{"formula": "Si dangling bond (backed by three C) with added OH near the interface of SiO2 on the polar faces of 4H-SiC", "case": "0.8 Å deep in 4H-SiC, interface 1, Si-face (0001) 4H-SiC/SiO2", "xc": "HISS", "remark": "one site in one model; shallow levels aren't counted; a lower structure may be missing", "stable charge across the gap of 4H-SiC [e]": 0.00}